Computed values

Compound & Space group & Case & Theory & Result \\
\hline
Ba$_{2}$CuO$_{6}$Sb$_{2}$ & I4/mmm, no. 139 & - & LDA+U & mean density of states in a window of roughly ±0.4 eV centred on E$_{F}$ 0.142 states/eV per atom \\
ordered CoGe$_{0.5}$Si$_{0.5}$ & P2$_{1}$, no. 4 & - & rSCAN & mean density of states in a window of roughly ±0.4 eV centred on E$_{F}$ 0.415 states/eV per atom \\
Co$_{9}$NbTa$_{2}$ & P$\bar{3}$m1, no. 164 & +3% uniaxial strain along [11-20], other dimensions held & r2SCAN & mean density of states in a window of roughly ±0.4 eV centred on E$_{F}$ 0.880 states/eV per atom; E(ε) − E(0) 14.33 meV/atom; σ (uniaxial, tension positive) 12.85 GPa \\
MoReS$_{2}$Se$_{2}$ & Pm, no. 6 & - & WC+SOC & mean density of states in a window of roughly ±0.4 eV centred on E$_{F}$ 0.191 states/eV per atom \\